Calculated properties

We ran r2SCAN+rVV10 shifted to the HSE06 gap on KMgAlSb2 (space group #12) and found that its calculated absorption onset relative to the band gap is 0.12 eV, its energy at which direct absorption first reaches 10 per micrometre is 2.29 eV, its 589 nm absorption coefficient due to k-conserving transitions is 6.5 per μm and its theoretical maximum power conversion efficiency of a 0.5 μm thick solar cell from direct absorption is 28.2 %.
We ran r2SCAN on ThCoSi3 (space group #107) and found that its volume per atom is 16.3 Å³/atom.